First-principles data

Q: What does transition-state theory on optB88-vdW//r²SCAN+rVV10 give for butyl(dimethylamino)dimethylsilane adsorbed on a-Si3N4 surface bearing 4.3 NH2 groups and 4.3 NH groups per nm² (2.33 nm² periodic slab model) (remark: not checked against measurements; one patch of a glass that a learned potential made; the slab has a lower form)?
A: The Arrhenius activation energy for molecular desorption (250 °C) is 0.93 eV, the log10 of the first-order rate constant for molecular desorption in s⁻¹ at 150 °C is 8.1, the log10 of the first-order rate constant for molecular desorption in s⁻¹ at 250 °C is 10.2, the log10 of the first-order rate constant for molecular desorption in s⁻¹ at 350 °C is 11.7 and the log10 of the first-order rate constant for molecular desorption in s⁻¹ at 450 °C is 12.7.

Task: estimate the transition-state theory on HSE06-D3(BJ)//r²SCAN+rVV10 result for (ethylcyclopentadienyl)(pyrrolyl)ruthenium adsorbed on a full inhibitor layer of bis(dimethylamino)dimethylsilane (bound by SiMe2(NMe2)2 + H* → SiC4H12N* + C2H7N; 2.1 per nm²), less one molecule per cell, on amorphous SiO2 with 4.1 OH/nm² (1.45 nm² periodic slab model) (remark: not checked against measurements; one patch of a glass that a learned potential made; the reference layer relaxed to a lower form; the slab has a lower form; with estimated vibrations).
Answer: Arrhenius activation energy for molecular desorption (250 °C) 1.10 eV, log10 of the first-order rate constant for molecular desorption in s⁻¹ at 150 °C 4.9, log10 of the first-order rate constant for molecular desorption in s⁻¹ at 250 °C 7.4 and log10 of the first-order rate constant for molecular desorption in s⁻¹ at 350 °C 9.1

Task: estimate the transition-state theory on rev-vdW-DF2//r²SCAN+rVV10 result for butyl(dimethylamino)dimethylsilane adsorbed on clean W(110) (1.13 nm² periodic slab model) (remark: this method missed its lab check on desorption; crowded by its periodic images).
Answer: Arrhenius activation energy for molecular desorption (250 °C) 1.39 eV, log10 of the first-order rate constant for molecular desorption in s⁻¹ at 150 °C 3.7, log10 of the first-order rate constant for molecular desorption in s⁻¹ at 250 °C 6.9, log10 of the first-order rate constant for molecular desorption in s⁻¹ at 350 °C 9.1 and log10 of the first-order rate constant for molecular desorption in s⁻¹ at 450 °C 10.6

Task: estimate the transition-state theory on optB88-vdW//r²SCAN+rVV10 result for (1-ethyl-1,4-cyclohexadiene)(ethylbenzene)ruthenium adsorbed on clean Ru(0001) (1.01 nm² periodic slab model) (remark: not checked against measurements; crowded by its periodic images; the adsorbed molecule has a nearly broken bond).
Answer: Arrhenius activation energy for molecular desorption (250 °C) 2.90 eV, log10 of the first-order rate constant for molecular desorption in s⁻¹ at 150 °C -16.0, log10 of the first-order rate constant for molecular desorption in s⁻¹ at 250 °C -9.3, log10 of the first-order rate constant for molecular desorption in s⁻¹ at 350 °C -4.9 and log10 of the first-order rate constant for molecular desorption in s⁻¹ at 450 °C -1.7